Calculated properties

Q: What does r2SCAN+rVV10 give for the reaction O-H* + BCl3 + NH3 → O-BCl2* + NH3·HCl (first ligand exchange) on α-cristobalite SiO2(101) with 4.9 single silanols per nm² (1.63 nm² cell) (remark: the saddle covers only a later part of the step; charges from the smooth valence density)?
A: The effective Bader charge at the TS geometry of the O atom taking part in the reaction is -1.62 e, the effective Bader charge at the TS geometry of the H atom taking part in the reaction is 0.56 e, the effective Bader charge at the TS geometry of the B atom taking part in the reaction is 2.20 e, the effective Bader charge at the TS geometry of the Cl atom taking part in the reaction is -0.74 e and the effective Bader charge at the TS geometry of the N atom taking part in the reaction is -1.32 e.

Task: estimate the r2SCAN+rVV10 result for the reaction O-H* + SiH3(NiPr2) → O-SiH3* + HNiPr2 (first ligand exchange) on hydroxylated anatase TiO2(001), with 4.7 terminal OH per nm² (1.28 nm² cell) (remark: the saddle covers only a later part of the step).
Answer: Bader atomic charge Q(O) of the reacting atom in the transition-state structure -1.13 e, Bader atomic charge Q(H) of the reacting atom in the transition-state structure 0.46 e, Bader atomic charge Q(Si) of the reacting atom in the transition-state structure 2.87 e and Bader atomic charge Q(N) of the reacting atom in the transition-state structure -1.31 e